rhombohedral BaBiO3 (R-3) / HSE / calculated minimum direct band gap: 1.82 eV
B2C4ClF27OSSi (P1) / r2SCAN+D4 / atomic volume: 14 Å³/atom
MgAl2SiN4 (Pc) / r2SCAN, harmonic / highest phonon frequency calculated with r2SCAN: 975 cm^-1 / lowest cell-doubling phonon frequency calculated with r²SCAN (doubled primitive cell, imaginary modes negative): 134 cm^-1 / ω_upper/ω_lower of the lowest phonon gap (r2SCAN, 1 if none): 1.03
ZnPtTeO6 (P42nm), (110) surface / r²SCAN / surface energy: 1.3 J/m²
CaPt3S4 (Pm-3n) / r2SCAN, intrinsic part, bands filled at 300 K / spin-Hall conductivity (SHC) at the r²SCAN level: 11 ħ/e S/cm / SHC for spin along the spin-current direction (r2SCAN): 0 ħ/e S/cm
Pt2Sb2SnTe (P21) / HSE / calculated minimum direct band gap: 0.31 eV
Ag2MoO4 (Fd-3m) / r2SCAN+U / G-modulus: 11 GPa / Young's modulus: 32 GPa
L12 Al3Mg, spin-orbit: if heavy / r2SCAN with the coupling to phonons / Sommerfeld constant from r2SCAN with any spin-orbit coupling correction included: 4.48 mJ/(mol K²)
AsGaSeSi (C2/m) / DD-r2SCANH with spin-orbit coupling / calculated Eg: 2.0 eV
HfGeO4 (I41/a), temperature: 300 / r²SCAN / κL along c at room temperature (r2SCAN-BTE): 9.65 W/(m K)
Co9Fe3Si4 (I4/mmm) / r²SCAN / magnetization M: 1.3 μB per atom
Ba2Bi2GaP2 (Cccm) / r2SCAN+rVV10 / atomic volume: 31 Å³/atom
Al5Ti3Zn4 (Pmmm) / GGA-PBEsol / magnetization M: 0.0 μB per atom
Tl3CuIn4Se8 (P21) / r2SCAN+rVV10 / formation energy: -0.6 eV atom⁻¹
BaNa2O (I4/mmm) / r²SCAN / G-modulus: 12 GPa / Young's modulus: 28 GPa
orthorhombic Sr2Si (Pnma), (102) surface / r²SCAN / surface energy: 0.7 J/m²
pyrite-type osmium ditelluride, temperature: 600, bands: hse06, doping: 21 / r2SCAN's bands fitted to HSE06's (with spin-orbit coupling) / HSE06+SOC band gap of the bands used (negative for band overlap): 0.32 eV
As4In2SnZn(110) surface (I-4) / r2SCAN+rVV10 (remark: may be polar) / surface energy: 0.8 J/m²
lanthanum nickel borocarbide (LaNi2B2C) (I4/mmm) / r²SCAN / formation energy: -0.5 eV atom⁻¹
Ge3Se2Te (P3m1) / r2SCAN+rVV10 / magnetization M: 0.0 μB per atom
BiScTe2 (R-3m) / r²SCAN / formation energy: -0.6 eV atom⁻¹
Be8CoGa (R-3m), spin-orbit: if heavy / phonons alone in r2SCAN, at 300 K / resistivity due to electron-phonon scattering at room temperature: 27.28 μΩ-cm / r2SCAN electron mean free path at room temperature, including any spin-orbit correction: 6.0 nm
N3VZn2(100) surface (Cmc21) / r²SCAN / surface energy: 1.1 J/m²
nickel(III) sulfate (Ni2(SO4)3) (R-3) / r2SCAN+U / formation energy: -1.3 eV atom⁻¹
CuRbS3Te (Pmn21) / r2SCAN+rVV10 / bulk modulus K: 22 GPa
Gd2O6W (P212121) / r2SCAN, with HSE06's ε∞ / maximum thickness-extensional electromechanical coupling k_t²: 0.2 % / g33,max: 13.4 mV m/N / maximum piezoelectric energy-harvesting FOM (e31,f)²/(ε_0ε_r): 2.8 GPa / largest squared coupling factor of the thickness-shear mode: 1.6 %
NdNbO4 (I41/amd) / r2SCANh / εs: 10 [measured: NdNbO4 (C2/c): static permittivity = 19.6 (ceramic, microwave frequency)]
AgHg2AlTe4 (Pc) / r2SCAN+rVV10 / formation energy: -0.3 eV atom⁻¹
FKO (I4mm) / r2SCAN+rVV10 / formation energy: -1.2 eV atom⁻¹
GaMoO3 (P63/mmc), temperature: 300 / r2SCAN+U (remark: without scattering by spins) / lattice thermal conductivity along the most conductive direction at room temperature (BTE, r2SCAN+U): 54.89 W/(m K) / average lattice thermal conductivity of the isotopically pure crystal at room temperature (BTE, r2SCAN+U): 53.70 W/(m K) / lattice thermal conductivity along the a axis at room temperature from the Boltzmann transport equation with r2SCAN+U: 54.89 W/(m K) / b-axis κL at room temperature from the phonon BTE with r2SCAN+U: 54.89 W/(m K) / κL along c at room temperature (r2SCAN+U, phonon BTE): 43.79 W/(m K)
S2SbSc4 (Cmcm) / r2SCAN, from the optical spectrum / free-carrier plasma energy: 2.12 eV
Ca2Th4P5 (P-3m1) / GGA-PBEsol / bulk modulus K: 60 GPa